Relaxed structures from a DFT study of interstitial P in Al4Sb3As (P-43m)

They can include metastable forms and reference structures, such as a clean host or a free molecule. Learned potentials proposed many of the starting structures, and made any amorphous part.

A periodic cell (Al48As12PSb36, atomic moments summing to 0.4 μB), relaxed in r2SCAN+rVV10:
97
Lattice="6.0351 12.0703 6.0351 6.0351 6.0351 -12.0703 -6.0351 12.0703 -6.0351" pbc="T T T"
P 0.696 17.734 -17.398
Al 1.617 19.684 -16.48
Al 1.439 16.656 -13.521
Sb 2.938 9.137 -12.059
Sb 3.004 15.084 -12.072
As -0.011 18.108 -12.081
Sb 2.997 21.149 -12.083
Al 4.585 10.652 -10.641
Al 1.43 13.516 -10.628
Al -1.459 16.657 -10.636
Al 4.574 16.66 -10.629
Al 1.433 19.566 -10.642
Al 4.555 22.726 -10.634
Sb 3.005 12.076 -9.06
Sb -0.017 15.085 -9.067
Sb 6.028 15.099 -9.052
Sb 3.001 18.115 -9.071
Sb 6.006 21.156 -9.078
Sb 2.987 24.158 -9.057
Sb 6.006 9.095 -9.036
Sb 6.037 27.078 -8.993
Al 4.576 7.481 -7.495
Al 1.439 10.624 -7.491
Al 7.466 10.661 -7.484
Al -1.46 13.517 -7.491
Al 4.571 13.528 -7.496
Al 1.433 16.658 -7.508
Al 7.488 16.68 -7.497
Al 4.576 19.57 -7.507
Al 1.431 22.694 -7.495
Al 7.416 22.742 -7.486
Al 4.556 25.555 -7.447
Sb -3.006 15.126 -6.06
Sb 3.003 15.099 -6.055
As -0.007 18.11 -6.07
As 6.019 18.112 -6.06
Sb 3.007 9.051 -6.05
As -0.009 12.075 -6.045
As 6.005 12.08 -6.04
Sb 9.038 15.082 -6.027
Sb 3.008 21.13 -6.049
As 5.981 24.136 -5.995
Al 1.442 7.483 -4.604
Al -1.451 10.624 -4.595
Al 4.565 10.627 -4.601
Al 1.435 13.533 -4.602
Al 7.45 13.517 -4.599
Al 10.707 16.601 -4.574
Al -1.447 16.69 -4.605
Al 4.581 16.66 -4.607
Al 1.439 19.543 -4.63
Al 7.476 19.539 -4.613
Al 4.545 22.682 -4.55
Sb 0.015 3.106 -3.105
Sb 3.019 18.122 -3.052
Sb 9.096 18.101 -3.078
Sb 3.011 6.04 -3.032
Sb -0.003 9.049 -3.03
Sb 6.019 9.062 -3.036
Sb 3.002 12.082 -3.032
Sb -0.007 15.112 -3.036
Sb 6.026 15.097 -3.028
Sb 0.013 21.109 -3.048
Sb 6.043 21.116 -3.032
Sb 2.961 24.135 -2.973
Sb -2.933 12.066 -2.932
Al 1.431 4.615 -1.451
Al -1.468 7.491 -1.466
Al 4.576 7.493 -1.468
Al 1.446 10.623 -1.463
Al 4.569 13.534 -1.462
Al 1.442 16.692 -1.482
Al 7.52 16.651 -1.492
Al 4.621 19.526 -1.481
Al -1.454 19.569 -1.461
Al -1.424 13.556 -1.425
Al 1.45 22.636 -1.373
As 6.075 18.106 -0.055
As -0.009 6.061 -0.011
Sb 3.02 9.059 -0.007
As -0.038 12.058 -0.043
As 6.017 12.078 -0.019
Sb 2.998 15.12 -0.035
Sb 9.037 15.08 0.002
As -0.011 18.113 -0.014
Sb 3.074 21.054 -0.002
Al 1.332 13.574 1.327
Al 1.442 7.501 1.442
Al 4.578 10.643 1.447
Al 7.463 13.504 1.44
Al 4.585 16.709 1.376
Al 1.449 19.538 1.445
Sb 2.844 12.107 2.838
Sb 3.012 6.053 3.006
Sb 3.011 18.091 3.009
Al 4.271 13.814 4.264
As 5.132 11.73 5.111

A periodic cell (Al48As12PSb36, charge +3), relaxed in r2SCAN+rVV10:
97
Lattice="6.0351 12.0703 6.0351 6.0351 6.0351 -12.0703 -6.0351 12.0703 -6.0351" pbc="T T T"
As 0.042 18.151 -18.059
Al 1.344 19.681 -16.53
Sb 0.007 15.1 -15.092
Sb 2.962 18.166 -15.058
Al 1.482 16.627 -13.519
Al 4.564 25.558 -13.516
Sb 3.05 9.062 -12.113
Sb -3.014 15.089 -12.068
Sb 3.042 15.067 -12.063
Sb 2.984 21.12 -12.116
As 6.029 24.141 -12.069
As 0.078 18.072 -12.043
Al 1.408 13.538 -10.654
Al 4.565 22.694 -10.655
Al 4.831 10.617 -10.621
Al -1.444 16.654 -10.63
Al 4.595 16.665 -10.631
Al 1.482 19.566 -10.609
Al 7.471 25.579 -10.629
P 6.009 9.054 -9.054
Sb 3.052 12.107 -9.059
Sb 6.024 15.056 -9.089
Sb 3.014 18.089 -9.063
Sb 9.045 18.106 -9.056
Sb 0.007 21.116 -9.055
Sb 6.025 21.119 -9.072
Sb 3.016 24.122 -9.06
Sb 3.06 5.995 -9.047
Sb 2.892 9.053 -9.046
Sb 9.016 12.028 -9.05
Sb -0.014 15.084 -9.026
Al 7.392 10.495 -7.609
Al 4.837 7.487 -7.492
Al -1.528 13.56 -7.459
Al 7.491 16.606 -7.534
Al 1.445 16.669 -7.478
Al 4.548 19.571 -7.523
Al 1.447 22.698 -7.478
Al 7.439 22.733 -7.513
Al 4.56 25.609 -7.523
Al 4.647 13.531 -7.422
Al 1.339 10.801 -7.3
As 6.082 12.022 -6.083
As 5.937 18 -6.142
As 6.025 24.175 -6.068
Sb 3.061 9.046 -5.993
Sb -3.016 9.052 -6.033
Sb -3.071 15.12 -5.971
Sb 2.994 15.064 -6.045
Sb 9.05 15.087 -6.043
As 0.011 18.115 -6.027
Sb 3.018 21.12 -6.024
As -0.113 12.173 -5.92
Al 7.38 19.378 -4.764
Al 10.68 16.638 -4.655
Al 4.566 22.765 -4.654
Al 1.414 7.446 -4.568
Al 4.655 10.687 -4.562
Al 7.509 13.495 -4.603
Al 4.551 16.615 -4.578
Al -1.438 16.678 -4.584
Al 1.44 19.57 -4.567
Al -1.525 10.635 -4.536
Al 1.45 13.558 -4.526
Sb 0.004 3.011 -3.01
Sb -3.016 6.035 -3.019
Sb 3.049 6.051 -3.028
Sb -0.003 9.075 -3.019
Sb 3.025 12.073 -3.015
Sb -0.009 15.118 -2.992
Sb 6.05 15.077 -3.043
Sb 3.025 18.112 -3.024
Sb -0.022 21.12 -2.995
Sb 5.98 21.125 -3.014
Sb 3.013 24.131 -3.006
Al 1.483 4.582 -1.482
Al -1.443 7.472 -1.457
Al 4.6 7.493 -1.433
Al 1.461 10.623 -1.439
Al -1.436 13.517 -1.435
Al 4.606 13.519 -1.445
Al 7.453 16.633 -1.416
Al 1.451 16.674 -1.434
Al 4.57 19.484 -1.379
Al 1.442 22.688 -1.434
As 0.082 6.059 -0.039
Sb 3.041 9.072 0.001
As 0.011 12.067 0
As 6.044 12.071 0.001
Sb 3.017 15.081 -0.018
As 6.031 18.069 0.029
Al 1.498 7.495 1.443
Al 1.453 13.522 1.437
Al 7.481 13.509 1.445
Al 4.604 10.633 1.453
Al 4.561 16.618 1.463
Al 4.638 13.453 4.57

A periodic cell (Al48As12PSb36, charge +2, atomic moments summing to 0.4 μB), relaxed in r2SCAN+rVV10:
97
Lattice="6.0351 12.0703 6.0351 6.0351 6.0351 -12.0703 -6.0351 12.0703 -6.0351" pbc="T T T"
As 0.044 18.178 -18.037
Al 1.426 19.684 -16.527
Sb 3.007 12.075 -15.076
Sb -0.031 15.11 -15.076
Sb 2.991 18.137 -15.05
Al 1.471 16.628 -13.514
Al 4.578 25.578 -13.511
Sb 3.028 9.066 -12.081
Sb 3.041 15.069 -12.06
As 0.064 18.096 -12.066
Sb 3.02 21.114 -12.084
As 6.027 24.143 -12.061
Al 1.417 13.518 -10.653
Al 4.872 10.55 -10.552
Al -1.443 16.67 -10.64
Al 4.601 16.658 -10.625
Al 1.475 19.564 -10.614
Al 4.58 22.698 -10.628
Al 7.444 25.587 -10.599
Sb 3.043 12.081 -9.056
Sb 6.028 15.055 -9.077
Sb 3.014 18.091 -9.069
Sb 6.038 21.121 -9.055
Sb 3.009 24.132 -9.057
Sb 3.032 6.021 -9.039
Sb 2.978 9.041 -9.038
P 6.191 9.064 -9.045
Sb -3.06 12.105 -9.036
Sb -0.005 15.088 -9.05
Sb 9.051 18.103 -9.045
Al 4.883 7.558 -7.555
Al 7.483 10.507 -7.601
Al -1.504 13.56 -7.472
Al 7.482 16.62 -7.519
Al 1.449 16.663 -7.487
Al 4.554 19.56 -7.519
Al 1.424 22.701 -7.497
Al 7.437 22.736 -7.48
Al 4.547 25.605 -7.495
Al 1.268 10.713 -7.393
Al 4.633 13.513 -7.438
As 6.094 12.014 -6.1
As 5.948 18.021 -6.121
Sb 2.986 21.116 -6.063
Sb 3.004 3.035 -6.027
Sb -3.056 9.06 -6
Sb 3.041 9.052 -6.017
As -0.1 12.148 -5.951
Sb -3.045 15.127 -6.002
Sb 2.994 15.06 -6.049
Sb 9.058 15.101 -6.039
As 0.013 18.118 -6.041
As 5.991 24.156 -6.034
Al 7.302 19.465 -4.675
Al 1.414 7.445 -4.593
Al 4.636 10.68 -4.595
Al 1.437 13.543 -4.552
Al 7.505 13.499 -4.614
Al 4.551 16.617 -4.591
Al -1.429 16.68 -4.597
Al 10.657 16.674 -4.634
Al 1.435 19.573 -4.576
Al 4.484 22.748 -4.632
Al -1.503 10.626 -4.543
Sb -0.029 3.027 -2.999
Sb 3.036 6.05 -3.034
Sb 0.006 9.058 -3.019
Sb 6.026 9.052 -3.039
Sb 3.023 12.077 -3.029
Sb -0.017 15.101 -3.007
Sb 6.05 15.081 -3.046
Sb -3.018 18.094 -3.029
Sb 2.986 18.079 -3.037
Sb -0.014 21.136 -2.995
Sb 5.847 21.128 -3.019
Al 1.469 4.589 -1.478
Al 4.596 13.526 -1.454
Al -1.438 7.465 -1.443
Al 4.597 7.493 -1.448
Al 1.468 10.62 -1.448
Al -1.428 13.508 -1.429
Al 1.427 16.657 -1.438
Al 7.438 16.654 -1.413
Al 4.487 19.507 -1.405
Al 1.431 22.716 -1.417
As 0.066 6.039 -0.012
Sb 3.042 9.066 -0.003
As 0.021 12.059 0.003
As 6.032 12.079 -0.004
Sb 3.007 15.083 -0.017
As 5.99 18.099 0.006
Al 1.49 7.494 1.439
Al 1.458 13.518 1.448
Al 7.448 13.54 1.447
Al 4.598 10.635 1.451
Al 4.548 16.64 1.458
Al 4.613 13.474 4.6

A periodic cell (Al24As6PSb18, charge -1), relaxed in r2SCAN+rVV10 with forces of up to 0.12 eV/Å left:
49
Lattice="-6.0351 -6.0351 6.0351 -6.0351 6.0351 6.0351 -6.0351 0 -12.0703" pbc="T T T"
Sb -9.097 -0.035 -8.972
Al -7.473 1.416 -7.426
Al -10.607 4.587 -7.396
Al -10.617 -1.44 -7.273
As -5.953 0.023 -5.979
As -12.1 0.064 -5.955
Sb -9.014 3.023 -5.991
Sb -8.94 -2.934 -5.849
As -12.023 5.929 -5.836
Al -10.552 -4.594 -4.518
Al -13.526 -1.425 -4.544
Al -7.356 -1.381 -4.462
Al -10.609 1.489 -4.54
Al -13.504 4.535 -4.437
Sb -12.105 -3.049 -3.02
Sb -15.104 -0.005 -2.971
Sb -9.029 0.048 -2.984
Sb -5.963 -2.991 -2.92
Sb -2.857 0.015 -2.918
Sb -12.048 2.988 -2.9
Al -10.715 -1.386 -1.512
Al -7.442 1.579 -1.505
Al -4.487 -1.423 -1.401
Al -13.568 1.47 -1.369
Al -10.583 4.601 -1.401
Sb -9.09 -2.903 -0.129
As -5.895 0.226 -0.121
As -12.068 0.049 0.026
Sb -9.004 3.055 0.042
Al -7.53 -1.047 1.153
Al -10.457 -4.578 1.461
Al -13.481 -1.411 1.457
Al -10.611 1.506 1.474
Al -4.476 1.533 1.474
Al -7.395 4.608 1.46
Sb -6.933 -3.294 2.146
Sb -11.992 -2.999 2.927
Sb -9.029 0.082 3.026
Sb -15.019 0.006 3.087
Sb -5.99 3.027 3.065
P -5.197 -3.514 4.007
Al -10.555 -1.495 4.528
Al -7.192 -4.559 4.716
Al -13.444 1.451 4.661
Al -7.5 1.515 4.653
Sb -8.933 -2.997 5.988
As -11.956 -0.067 6.004
Sb -9.075 3.026 6.184
Al -10.723 1.5 7.62

A periodic cell (Al24As6PSb18, charge -1), relaxed in r2SCAN+rVV10 with forces of up to 0.18 eV/Å left:
49
Lattice="-6.0351 -6.0351 6.0351 -6.0351 6.0351 6.0351 -6.0351 0 -12.0703" pbc="T T T"
Al -7.571 1.554 -7.519
Sb -9.03 -3.066 -6.137
As -12.043 -6.009 -6.047
As -6.165 0.174 -6.047
Sb -9.182 3.006 -6.048
Al -7.4 -1.558 -4.726
Al -10.585 -4.571 -4.619
Al -10.615 1.374 -4.565
Al -13.41 4.567 -4.563
Al -4.634 1.499 -4.545
Sb -8.992 -0.196 -3.174
Sb -12.057 -3.018 -3.053
Sb -2.943 0.104 -3.005
Sb -11.975 3 -2.928
Sb -6.122 2.994 -2.902
Al -4.496 -1.515 -1.574
Al -10.621 -1.438 -1.467
Al -7.448 1.179 -1.454
Al -13.477 1.359 -1.451
Al -10.698 4.806 -1.393
P -9.536 1.758 -0.779
Sb -9.072 -3.021 -0.001
As -12.212 -0.205 0.028
As -5.92 -0.136 -0.029
Sb -9.409 3.836 0.63
Al -10.569 1.228 1.245
Al -7.435 -1.494 1.415
Al -4.549 1.415 1.386
Al -7.212 4.838 1.432
Al -13.637 -1.576 1.489
Sb -11.988 2.902 2.888
Sb -5.997 3.02 2.938
Sb -5.979 -3.027 3.001
Sb -15.09 0.015 3.007
Sb -8.99 -0.019 2.96
Sb -2.978 0.002 2.97
Al -10.589 -1.417 4.536
Al -4.548 -1.433 4.549
Al -7.442 1.449 4.527
Al -13.512 1.497 4.545
Al -7.442 -4.52 4.625
As -11.904 0.164 5.948
Sb -9.052 -2.982 6.02
As -6.023 -0.009 5.993
Sb -8.925 3.062 5.99
Al -7.456 -1.451 7.449
Al -10.491 1.533 7.449
Sb -9.019 -0.008 9.008
Al -10.638 -1.417 10.575

A periodic cell (Al24As6PSb18, charge +1), relaxed in r2SCAN+rVV10 with forces of up to 0.19 eV/Å left:
49
Lattice="-6.0351 -6.0351 6.0351 -6.0351 6.0351 6.0351 -6.0351 0 -12.0703" pbc="T T T"
Al -7.438 1.401 -7.523
Sb -9.058 -2.722 -6.145
Sb -9.033 2.981 -6.074
As -5.946 0.076 -6.043
Al -7.439 -1.274 -4.609
Al -10.649 1.486 -4.558
Al -4.508 1.467 -4.557
Al -10.584 -5.237 -4.492
P -9.885 -3.201 -3.8
Sb -6.141 -2.966 -3.016
Sb -12.231 -2.73 -2.961
Sb -3.017 -0.019 -2.977
Sb -9.09 0.056 -2.989
Sb -5.991 2.949 -2.98
Sb -12.168 2.984 -2.951
Al -4.666 -1.423 -1.439
Al -13.623 1.409 -1.356
Al -7.518 1.474 -1.41
Al -10.704 -1.28 -1.34
Al -10.692 4.439 -1.313
Sb -9.114 -2.971 -0.038
As -6.073 0.021 0.017
As -12.149 0.078 0.136
Sb -9.08 2.958 0.119
Al -13.439 -1.594 1.436
Al -7.544 -1.421 1.427
Al -4.619 1.459 1.441
Al -7.502 4.609 1.453
Al -10.672 1.469 1.577
Sb -6.117 -2.99 3.016
Sb -3.034 0.017 2.989
Sb -6.081 3.002 2.993
Sb -9.1 -0.026 3.055
Sb -14.992 -0.402 3.172
Al -4.746 -1.308 4.517
Al -13.634 1.45 4.533
Al -7.528 -4.555 4.609
Al -10.684 -1.43 4.62
Al -7.565 1.494 4.563
Al -4.617 4.512 4.56
As -12.146 0.036 6.025
As -6.098 0.113 6.031
Sb -9.154 3.007 6.021
As -6.135 5.915 5.992
Sb -9.097 -2.993 6.051
Al -7.601 -1.296 7.4
Al -10.719 1.466 7.486
Al -7.575 4.506 7.496
Sb -9.158 0.039 9.081

A periodic cell (Al24As6PSb18, charge +1), relaxed in r2SCAN+rVV10:
49
Lattice="-6.0351 -6.0351 6.0351 -6.0351 6.0351 6.0351 -6.0351 0 -12.0703" pbc="T T T"
Sb -9.062 -0.016 -9.035
Al -7.494 1.469 -7.507
Sb -9.05 -3.019 -6.2
Sb -9.055 3.019 -6.058
As -6.057 0.079 -6.009
Al -10.674 -4.605 -4.601
Al -7.484 -1.387 -4.574
Al -10.61 1.48 -4.579
Al -4.557 1.467 -4.574
P -8.249 -3.828 -3.836
Sb -12.07 -3.009 -3.033
Sb -9.07 0.02 -3.007
Sb -3.028 -0.017 -3.007
Sb -12.067 3.038 -3.018
Al -10.599 -1.477 -1.456
Al -13.466 1.393 -1.499
Al -7.493 1.481 -1.467
Al -4.605 -1.315 -1.336
Al -10.732 4.578 -1.34
Sb -9.026 -3.024 0.002
As -12.05 -0.012 -0.014
Sb -9.045 3.044 -0.004
As -6.102 0.063 0.053
Al -13.459 -1.504 1.395
Al -1.468 -1.449 1.445
Al -10.567 1.398 1.406
Al -7.486 -1.454 1.477
Al -4.596 1.46 1.475
Al -7.477 4.582 1.47
Sb -12.039 -3.016 3.024
Sb -6.033 -3.011 3.046
Sb -15.083 -0.175 3.022
Sb -9.052 -0.019 3.045
Sb -11.907 3.018 3.024
Sb -6.036 3.023 3.039
Al -7.489 -4.596 4.597
Al -10.62 -1.453 4.619
Al -4.708 -1.329 4.602
Al -13.486 1.424 4.644
Al -7.515 1.484 4.59
Al -4.593 4.594 4.593
Sb -9.058 -3.037 6.043
Sb -9.1 3.047 6.029
As -6.06 6.012 6.025
As -12.05 -0.015 6.081
As -6.096 0.071 6.088
Al -7.503 -1.458 7.478
Al -10.62 1.464 7.504
Sb -9.065 -0.014 9.042

A periodic cell (Al24As6PSb18, atomic moments summing to 0.5 μB), relaxed in r2SCAN+rVV10 with forces of up to 0.24 eV/Å left:
49
Lattice="-6.0351 -6.0351 6.0351 -6.0351 6.0351 6.0351 -6.0351 0 -12.0703" pbc="T T T"
Sb -8.924 0.052 -9.169
Al -10.482 -1.387 -7.565
Al -7.371 1.43 -7.492
As -11.871 0.166 -6.159
As -11.883 5.845 -6.154
Sb -9.049 -3.038 -6.074
Sb -8.912 2.994 -6.06
As -6 -0.039 -6.005
Al -10.718 -4.561 -4.666
Al -13.15 -1.267 -4.655
Al -13.416 4.562 -4.665
Al -7.478 -1.486 -4.603
Al -10.522 1.528 -4.588
Al -4.604 1.417 -4.516
Sb -6.024 -3.008 -3.005
Sb -9.014 0.007 -3.028
Sb -12.032 3.024 -3.018
Sb -11.913 -2.943 -2.876
Sb -2.95 0.03 -2.95
Al -16.475 -1.586 -1.565
Al -13.508 1.43 -1.501
Al -10.582 4.605 -1.458
Al -4.571 -1.45 -1.443
Al -7.468 1.442 -1.435
Al -10.515 -1.345 -1.323
As -6.164 -0.156 -0.012
As -12.052 0.059 0.021
Sb -9.031 3.03 -0.008
Sb -9.094 -3.062 0.065
Al -13.512 -1.389 1.439
Al -4.747 1.251 1.419
Al -7.486 4.609 1.444
Al -7.532 -1.554 1.497
Al -10.6 1.489 1.462
Sb -5.99 3.011 2.934
Sb -12.093 -2.967 3.031
Sb -5.959 -2.995 3.03
Sb -9.013 0.032 3.02
Sb -15.117 0.053 2.971
Al -10.74 -1.233 4.545
Al -13.57 1.496 4.567
Al -7.434 1.512 4.552
Al -7.263 -4.591 4.668
Sb -9.629 -3.329 5.622
Sb -9.025 3.017 6.023
As -12.14 0.102 6.061
P -7.419 -3.435 6.781
Al -10.589 1.462 7.476
Sb -8.957 -0.061 8.917

A periodic cell (Al24As6PSb18, atomic moments summing to 0.5 μB), relaxed in r2SCAN+rVV10 with forces of up to 0.12 eV/Å left:
49
Lattice="-6.0351 -6.0351 6.0351 -6.0351 6.0351 6.0351 -6.0351 0 -12.0703" pbc="T T T"
Al -7.511 1.333 -7.544
Al -10.621 4.529 -7.482
P -6.78 -0.763 -6.406
As -5.191 0.893 -6.364
Sb -9.035 2.93 -6.066
Sb -9.201 -3.18 -6.025
Al -10.65 1.38 -4.664
Al -10.73 -4.707 -4.551
Al -7.706 -1.689 -4.463
Sb -12.133 -3.028 -3.052
Sb -12.107 2.903 -3.1
Sb -9.122 -0.014 -3.011
Sb -2.987 -0.044 -2.949
Al -13.555 1.414 -1.451
Al -7.554 1.46 -1.451
Al -10.758 4.537 -1.502
Al -10.669 -1.487 -1.437
Al -4.649 -1.447 -1.441
Sb -8.921 -2.868 0.02
As -12.096 -0.018 -0.011
As -6.035 0.08 -0.034
Sb -9.147 3.036 -0.013
Al -13.549 -1.471 1.4
Al -10.659 1.42 1.436
Al -4.605 1.495 1.398
Al -7.526 4.562 1.435
Al -7.389 -1.337 1.479
Al -10.354 -4.282 1.742
Sb -3.098 -0.027 2.931
Sb -6.064 -3.023 3.029
Sb -15.113 -0.066 3.016
Sb -9.086 -0.009 3.018
Sb -6.064 3.007 3
Sb -12.14 -2.94 3.089
Sb -12.097 2.947 3.056
Al -7.46 -4.624 4.63
Al -4.589 -1.484 4.578
Al -10.647 -1.416 4.638
Al -13.568 1.405 4.628
Al -7.525 1.454 4.565
Sb -9.038 -3.006 6.016
As -6.061 -0.02 5.958
Sb -9.125 2.987 6.021
As -6.077 5.934 6.045
As -12.108 -0.008 6.08
Al -7.493 -1.421 7.447
Al -10.663 1.439 7.506
Al -7.543 4.516 7.467
Sb -9.086 -0.028 9.043

A periodic cell (Al24As6PSb18, charge +3), relaxed in HSE06:
49
Lattice="-6.0351 -6.0351 6.0351 -6.0351 6.0351 6.0351 -6.0351 0 -12.0703" pbc="T T T"
Sb -8.957 -0.007 -9.034
Al -10.558 -1.476 -7.477
Al -7.164 1.452 -7.474
Sb -9.024 -3.019 -6.001
As -11.927 0.015 -6.038
As -5.88 -0.04 -6.006
Sb -8.941 3.036 -5.999
As -12.074 -5.862 -5.873
Al -13.214 -1.468 -4.556
Al -7.415 -1.45 -4.608
Al -10.55 1.451 -4.558
Al -4.494 1.46 -4.568
Al -13.428 4.566 -4.599
Al -10.638 -4.404 -4.395
P -12.046 -2.996 -2.987
Sb -9.029 -0.06 -3.045
Sb -14.987 0.025 -3.018
Sb -2.94 -0.012 -3.002
Sb -12.018 3.017 -2.995
Al -10.663 -1.559 -1.566
Al -4.516 -1.529 -1.519
Al -7.471 1.423 -1.498
Al -13.429 1.453 -1.364
Al -10.503 4.545 -1.439
Al -16.684 -1.235 -1.232
Sb -9.051 -3.041 -0.07
As -6.061 -0.124 -0.126
As -11.956 -0.032 -0.047
Sb -8.945 2.99 0.019
Al -4.643 1.277 1.272
Al -7.482 -1.506 1.4
Al -10.528 1.419 1.431
Al -7.419 4.658 1.383
Al -13.404 -1.35 1.462
Sb -12.029 -3.026 3.013
Sb -5.976 -3.008 2.996
Sb -15.068 0.025 3.011
Sb -8.968 -0.032 3.011
Sb -12.014 2.974 2.957
Sb -3.11 3.015 3.046
Sb -6.019 3.043 3.056
Al -7.409 -4.588 4.57
Al -10.599 -1.416 4.573
Al -7.441 1.373 4.641
Al -13.474 1.461 4.553
Sb -8.964 -2.978 6.033
As -12.007 0.037 6.003
Sb -8.974 3.015 6.037
Al -10.577 1.45 7.451

A periodic cell (Al24As6PSb18, charge +2, net moment 1 μB), relaxed in HSE06:
49
Lattice="-6.0351 -6.0351 6.0351 -6.0351 6.0351 6.0351 -6.0351 0 -12.0703" pbc="T T T"
Sb -8.978 0.017 -9.032
Sb -9.055 3.013 -9.005
Al -10.559 -1.454 -7.464
Al -7.113 1.517 -7.539
Sb -8.989 -3.01 -6.03
As -11.976 0.001 -6.029
As -5.879 -0.015 -6.035
Sb -8.964 3.04 -6.02
As -12.049 -5.864 -5.874
Al -7.397 -1.436 -4.625
Al -10.561 1.441 -4.588
Al -4.497 1.468 -4.571
Al -13.447 4.599 -4.598
Al -13.19 -1.532 -4.494
Al -10.564 -4.416 -4.417
Sb -9.001 -0.03 -3.065
P -11.868 -2.995 -2.993
Sb -15.007 -0.001 -3.005
Sb -2.96 0.017 -2.985
Sb -12.022 3.02 -3.024
Al -10.575 -1.554 -1.571
Al -4.528 -1.515 -1.506
Al -7.458 1.43 -1.493
Al -10.516 4.548 -1.464
Al -13.425 1.439 -1.401
Al -16.778 -1.318 -1.311
As -6.053 -0.106 -0.105
As -11.948 -0.047 -0.073
Sb -9.013 -3.046 -0.049
Sb -8.975 2.986 -0.003
Al -7.461 -1.5 1.419
Al -13.405 -1.375 1.432
Al -10.539 1.406 1.421
Al -4.724 1.355 1.356
Al -7.483 4.642 1.408
Sb -12.028 -3.02 3.008
Sb -5.969 -3.011 3.022
Sb -8.998 -0.053 3.013
Sb -15.033 0.005 3.007
Sb -12.008 2.979 2.953
Sb -6.143 3.031 3.053
Al -7.418 -4.576 4.605
Al -10.605 -1.433 4.595
Al -13.454 1.448 4.559
Al -7.498 1.381 4.641
As -12.023 0.014 6.032
Sb -8.986 -2.991 6.06
Sb -9.004 3.024 6.062
Al -10.584 1.438 7.474

A periodic cell (Al24As6PSb18, charge +1), relaxed in HSE06 with forces of up to 0.16 eV/Å left:
49
Lattice="-6.0351 -6.0351 6.0351 -6.0351 6.0351 6.0351 -6.0351 0 -12.0703" pbc="T T T"
Sb -9.04 -0.021 -9.029
Al -7.523 1.566 -7.557
Al -10.63 -1.365 -7.418
As -5.857 0.312 -6.208
Sb -9.262 -3.276 -6.08
Sb -9.094 3.007 -6.017
Al -7.314 -0.941 -4.763
Al -10.653 1.456 -4.559
Al -10.751 -4.788 -4.525
Sb -12.065 -3.019 -3.1
Sb -9.049 -0.013 -3.022
Sb -3.034 -0.016 -3.033
Sb -12.12 2.993 -2.979
Sb -6.055 3.004 -2.969
Al -10.552 -1.593 -1.493
Al -4.638 -1.366 -1.438
Al -13.488 1.334 -1.434
Al -7.513 1.448 -1.411
Al -10.641 4.564 -1.445
As -12.015 -0.161 -0.056
Sb -8.944 -3.012 0.026
As -6.06 0.019 0.047
Sb -9.119 2.985 0.032
P -12.922 2.913 0.862
Al -13.493 -1.519 1.426
Al -10.643 1.332 1.422
Al -10.546 -4.465 1.493
Al -7.418 -1.467 1.522
Al -4.594 1.438 1.495
Al -7.516 4.497 1.494
Sb -15.069 -0.085 3.001
Sb -9.057 -0.069 3.036
Sb -5.995 -3.048 3.131
Sb -6.068 2.966 3.06
Sb -12.036 2.764 3.227
Al -7.517 -4.633 4.623
Al -10.625 -1.488 4.628
Al -7.551 1.434 4.597
Al -4.616 4.551 4.585
Al -13.585 1.251 4.719
Sb -9.176 2.982 6.016
As -6.126 5.915 6.038
Sb -9.068 -3.062 6.058
As -12.072 -0.101 6.133
As -6.079 0.034 6.062
Al -7.503 -1.462 7.448
Al -10.649 1.404 7.543
Al -7.57 4.489 7.489
Sb -9.056 -0.065 9.05

A periodic cell (Al24As6PSb18, charge -1), relaxed in HSE06:
49
Lattice="-6.0351 -6.0351 6.0351 -6.0351 6.0351 6.0351 -6.0351 0 -12.0703" pbc="T T T"
Sb -8.97 -0.022 -9.115
Al -10.556 -1.417 -7.481
Al -7.452 1.401 -7.498
Al -10.649 4.603 -7.346
As -6.011 -0.043 -6.089
Sb -8.977 -2.979 -6.027
As -12.033 -0.007 -6.011
Sb -8.998 2.948 -6.047
P -11.24 5.656 -5.224
Al -4.653 1.47 -4.672
Al -7.417 -1.443 -4.563
Al -10.576 1.439 -4.557
Al -13.357 4.606 -4.625
Al -13.508 -1.42 -4.54
Al -10.392 -4.443 -4.365
Sb -3.114 0.039 -3.139
Sb -12.056 -2.976 -2.958
Sb -9.01 -0.018 -2.996
Sb -12.059 2.942 -2.967
Sb -15.09 -0.022 -2.905
Al -10.569 4.537 -1.46
Al -4.478 -1.473 -1.42
Al -10.594 -1.424 -1.405
Al -13.466 1.402 -1.377
Al -7.453 1.456 -1.447
As -5.993 -0.011 -0.054
Sb -9.023 -2.999 0.024
Sb -9.007 3.003 0.038
As -12.039 -0.025 0.083
Al -7.448 -1.394 1.427
Al -4.573 1.397 1.431
Al -13.535 -1.476 1.476
Al -10.586 1.447 1.489
Al -7.447 4.55 1.536
Sb -12.048 -3.009 3.029
Sb -5.97 -2.927 2.964
Sb -9.024 -0.007 3.047
Sb -5.947 2.954 3.045
Sb -12.012 3.021 3.062
Sb -14.941 0.018 3.166
Al -7.712 -4.303 4.34
Al -10.634 -1.41 4.618
Al -7.455 1.449 4.613
Al -13.411 1.471 4.701
As -6.876 5.698 5.176
Sb -9.098 -2.942 6.09
As -12.048 -0.02 6.135
Sb -9.01 2.962 6.128
Al -10.583 1.401 7.546
